Computed values

Task: estimate the ωB97M-V//ωB97X-D3(BJ) result for the gas-phase dissociative ionization e⁻ + Se(NH2)(NEtMe) → Se(NEtMe)⁺ + NH2 + 2 e⁻ (remark: not checked against measurements).
Answer: thermodynamic threshold (T = 0 K) 9.83 eV

Q: What does rev-vdW-DF2 give for the formation of dmap* and SiI* from SiIOCH(CH$_2$N(CH$_3$)$_2$)(CH$_3$)* on the NiSi(111) surface terminated by Ni and Si (dmap: 1-dimethylamino-2-propoxide) (remark: not checked against measurements)?
A: The Δ$_r$E for separately adsorbed species is -0.87 eV.

Q: What does TASK on r2SCAN geometries give for carbon-doped SiGe (F-43m) with a dopant concentration of 8.7×10²⁰ atoms/cm³ (3.7% of the germanium replaced) (ordered alloy, periodic dopants in charge state q = 0, undoped lattice parameters from r2SCAN, w/o SOC) (remark: not checked against measurements)?
A: The ΔE of the lowest split CBM level (doped minus undoped) is -0.087 eV, the spectral weight of the lowest level formed by splitting of the conduction band edge E$_c$ is 75 %, the energy of the second-lowest split conduction-band-edge level in the doped crystal relative to the undoped edge is 0.066 eV and the spectral weight carried by the second-lowest level arising from the conduction-band-edge splitting is 16 %.

Q: What does LAK on r2SCAN geometries give for a Ga atom (bonded to 5 O; 3.85 Å from the defect) at an O vacancy (charge 0; the missing O was bonded to 3 In; nearest metals In at 1.7 Å, In at 2.1 Å, In at 2.4 Å, Ga at 2.9 Å and Ga at 3.5 Å) in a-InGaZnO$_4$ (cooling rate 3 K/ps) (remark: such values missed their lab check; a learned potential made the glass)?
A: The C_Q(⁷¹Ga) is 6.6 MHz.

Task: estimate the a collision-limit estimate on ωB97M-V//PBE0-D3(BJ) result for the gas-phase reaction Mn(allyl)2 → Mn(allyl) + allyl (remark: not checked against measurements; a ground state's spin is unsure).
Answer: log10 of the upper limit to the high-pressure-limit rate constant (s⁻¹) at 200 °C -4.5, log10 of the upper limit to the high-pressure-limit rate constant (s⁻¹) at 300 °C -0.2 and log10 of the upper limit to the high-pressure-limit rate constant (s⁻¹) at 400 °C 2.8

Q: What does RPBE//rev-vdW-DF2 give for the reaction Mo((CH3)3CN)2Cl2(g) → Mo(s) + 2 CH3C(CH2)CH3(g) + N2(g) + 2 HCl(g) (remark: this method missed its lab check, putting depositions too far uphill)?
A: The ΔE$_{rxn}$ (electronic) is 2.13 eV, the reaction free energy at 200 °C with each gas at 1 bar is -1.14 eV, the reaction free energy at 300 °C with each gas at 1 bar is -1.73 eV and the reaction free energy at 400 °C with each gas at 1 bar is -2.33 eV.

Q: What does HSE06 (partly with r2SCAN force constants) + T-matrix and Boltzmann transport give for S on C's site in 4H-SiC (P63mc) (4H polytype, hexagonal (h) C site, neutral, 1e20 defects/cm³, averaged over directions) (remark: the same calculation in r2SCAN missed its lab check; from a small supercell, whose images affect the defect strongly)?
A: The lattice thermal conductivity at 300 K with defect scattering from the mass difference only is 372 W/(m·K) and the κ$_{lat}$ at 300 K with the defect modeled as a pure force-constant perturbation is 290 W/(m·K).

Task: estimate the LAK on r2SCAN geometries result for a Ga atom (bonded to 4 O at 1.84 to 1.88 Å) in amorphous Ga-Zn-O with Ga:Zn = 2:1 (quenched structure 1, no defects) (remark: such values missed their lab check; a learned potential made the glass).
Answer: C_Q(⁷¹Ga) -5.9 MHz

Q: What does CCSD(T)//ωB97X-D3(BJ) give for CF$_3$CH$_2$CH$_3$(g) dissociating to CF$_3$CH$_2$(g) and CH$_3$(g) (parent molecule: 1,1,1-trifluoropropane) (remark: not checked against measurements)?
A: The bond strength (BDE, 0 K) is 3.97 eV.

Q: What does PBE0-D3(BJ)/SMD//B3LYP-D4 give for the aqueous Si(OSiH$_3$)$_2$(OH)-OSiH$_3$ + H$_2$PO$_4$⁻ reaction (Si–O cleavage, SiO$_2$ cluster model) (1 M etchant, 3 more waters treated explicitly, associative channel) (remark: this method missed its lab check)?
A: The ΔG‡(25 °C, largest rise from reactants or any earlier minimum) is 55.9 kJ/mol and the base-10 logarithm of the per-bond Eyring rate in s⁻¹ at 25 °C and an etchant concentration of 1 mol L⁻¹ is 3.0.

Q: What does transition-state theory on r2SCAN+rVV10 give for the etch step (*O)3Si(OH) + H3PO4(g) → (*O)2Si(OH)(OPO(OH)2) + *OH (H3PO4 breaking the Si-O back bond) on amorphous SiO2 with 4.1 OH per nm² (at the Si that starts bonded to O at 1.59, O at 1.62, O at 1.64 and O at 1.65 Å, whose 1.65 Å bond breaks, 1.45 nm² cell) (remark: this method missed its lab check on barriers; a higher saddle may lie on the way; one patch of a glass that a learned potential made; one site of one small amorphous model; the surface is metastable, as it has a lower form)?
A: The log10 of the reaction rate per free site in s⁻¹ from the gas phase at 1 Torr and 600 °C is 1.4, the log10 of the rate constant in s⁻¹ for passage from the adsorbed state through the TS at 25 °C is -6.2, the log10 of the rate constant in s⁻¹ for passage from the adsorbed state through the TS at 250 °C is 1.9 and the log10 of the rate constant in s⁻¹ for passage from the adsorbed state through the TS at 600 °C is 6.2.

Task: estimate the PBEsol + dilute-defect thermodynamics result for the Zr self-interstitial in cubic Al$_3$Zr (Pm$\bar{3}$m, No. 221) (remark: not checked against measurements).
Answer: effective defect formation energy in the stoichiometric compound at low temperature 3.70 eV

Q: What does HSE06 (partly with r2SCAN force constants) + T-matrix and Boltzmann transport give for H at the O position in alpha-Al$_2$O$_3$ (1×10²⁰ cm⁻³ defects in the -1 charge state, H displaced on relaxation into an interstitial–vacancy-like pair, without phonon–carrier scattering) (remark: the same calculation in r2SCAN missed its lab check on dopants that give free carriers; the defect's scattering is probably a little low)?
A: The average phonon-defect scattering rate at 2 THz due to force-constant changes only is 1.7 ns⁻¹, the average phonon-defect scattering rate at 3 THz due to force-constant changes only is 20 ns⁻¹, the average phonon-defect scattering rate at 4 THz due to force-constant changes only is 110 ns⁻¹, the average phonon-defect scattering rate at 6 THz due to force-constant changes only is 210 ns⁻¹, the average phonon-defect scattering rate at 8 THz due to force-constant changes only is 150 ns⁻¹ and the average phonon-defect scattering rate at 12 THz due to force-constant changes only is 150 ns⁻¹.

Task: estimate the vdW-DF2 result for HNEt2 adsorbed on bare Co(0001) (molecular adsorption, coverage 1.19 nm⁻²).
Answer: shortest N-Co bond length between adsorbate and surface 2.28 Å

Q: What does CCSD(T)//PBE0-D3(BJ) give for the gas-phase reaction BMe2Br → BMeBr + Me (remark: not checked against measurements)?
A: The DH_298 (bond dissociation enthalpy) is 433.4 kJ/mol.

Task: estimate the HSEsol result for Sn on Zn's site in wurtzite ZnO (P63mc) (in its lowest form at each charge) (remark: unreliable, as a carrier is only weakly bound; not checked against measurements).
Answer: biaxial strain coefficient of the formation energy ((001) plane, tensile strain positive) in charge state +1, Fermi energy at the valence-band maximum -145 meV/% and strain derivative of the defect formation energy under uniaxial tension along [100], charge state +1, Fermi level at the VBM -40 meV/%

Task: estimate the PBEsol on r2SCAN geometries result for beryllium on an indium site at an antiphase domain boundary lying on (110) in cubic AsIn (F$\bar{4}$3m, No. 216) (after shear displacement parallel to the boundary plane, starting from the ideal structure, defect charge q = -1) (remark: not checked against measurements; the reference site may not be converged).
Answer: E$_{seg}$ at the site nearest the fault plane, negative for binding 0.099 eV and E$_{seg}$ at the most stable site near the fault, negative for binding 0.038 eV

Q: What does r2SCAN+rVV10 give for a shorted metal-ferroelectric-metal structure of Pca2_1 Hf$_{0.5}$Zr$_{0.5}$O$_2$(111) with Ru(0001) as top and bottom electrodes (6 cation planes thick, ordered alloy, hcp Ru strained to fit the film, abrupt single-domain model, polarization counted from cubic fluorite, polarized from bottom to top, with one added H atom just under cation plane 2 from the bottom (by its place in the cubic fluorite), one per 45 Å², neutral cell) (remark: not checked against measurements)?
A: The distance from the added H to the nearest Zr (after relaxation) is 2.29 Å, the distance from the added H to the nearest O (after relaxation) is 1.02 Å and the distance from the added H to the nearest Hf (after relaxation) is 2.47 Å.

Q: What does LDA give for tetragonal (P42/nmc) HfO2 with Ce on 12.5% of the cation sites, with the dopants filling adjacent cation planes in turn, normal to the polar phase's b axis (stress-free, Hf28Ce4O64 cell) (remark: the same calculation in r2SCAN+rVV10 missed its lab check; functionals disagree widely)?
A: The ε$_r$^S (static, mean) is 52.2, the ε$_{min}$^S (static, smallest principal value) is 21.5, the ε$_2$^S (static, ε$_1$^S ≤ ε$_2$^S ≤ ε$_3$^S, principal values) is 57.9 and the ε$_{max}$^S (static, largest principal value) is 77.0.

Q: What does harmonic transition-state theory on RPBE//rev-vdW-DF2 give for *CO$_2$ → *CO + *O on Rh(211) predosed with oxygen to 15.0 atoms nm⁻² (cell cross-section 1.07 nm^2) (remark: the barrier may be too high, as the path starts above the reactants' lowest state; the layer rearranges into a higher form than its reference, and a lower one may exist; the search may have missed a lower arrangement of the layer)?
A: The decadic logarithm of the reactive sticking coefficient at 300 °C in the absence of blocking by the layer is -32.4.

Q: What does HSE06 ΔSCF on r2SCAN+rVV10 geometries give for a C atom (bonded to 2 H, O and C; one of 4 alike) of intact adsorbed Si(OEt)4 on amorphous HfO2 with 6.7 OH per nm² (coverage 0.84 per nm²) (remark: its lab check passed, but had no case like this; one small patch, and a learned potential made the glass; a bond of the surface opens)?
A: The E$_B$(C 1s) (adsorbate-free surface E$_{vac}$ = 0, calibrated to one experimental line) is 291.21 eV.

Task: estimate the rev-vdW-DF2 result for a 5-layer stack of WS2 in AbA BaB CbC BcB CbC stacking (stacking order: bottom → top, anions: uppercase) (remark: not checked against measurements).
Answer: E$_v$ vs. top-surface vacuum level -5.342 eV and conduction band minimum relative to the top vacuum level -4.289 eV

Q: What does LAK on r2SCAN geometries give for an O atom (bonded to 1 In, 2 Ga and 1 Zn; 2.94 Å from the defect) at an O vacancy holding one H (charge -1; as H on metal; the missing O was bonded to 2 In, 1 Ga and 1 Zn; nearest metals Zn at 1.9 Å, Ga at 2.0 Å, In at 2.1 Å, In at 2.4 Å and Ga at 3.4 Å) in In-Ga-Zn oxide (amorphous, 3:1:2 metal atomic ratio) (remark: such values missed their lab check; a learned potential made the glass; it may ionize in a larger cell; metals trap two of the electrons, and in HSE06 such forms are almost never as stable as charge +1)?
A: The ¹⁷O C_Q is 2.49 MHz.

Task: estimate the r2SCAN+rVV10 result for substitutional O on the Cl site in freestanding BiOCl monolayer (remark: not checked against measurements).
Answer: formation energy when neutral (from O2 gas and Cl2 gas) 2.21 eV